Simulation summary

P diffusion along the coincidence interface of Cu(111) with bcc Ta(110), matched at 14:10 surface cells, rotated by 10.2°, Ta strained by 3.1% and -2.7% by PBEsol (remark: the same calculation in r2SCAN missed its lab check; an idealized interface) => relative energy of substitutional P, referenced to the most stable P state there 0.00 eV, energy of substitutional P paired with an Cu-site vacancy, relative to the lowest-energy P state there 0.26 eV, ΔE_int for P (interstitial or interstitialcy, relative to the most stable P state there) 0.04 eV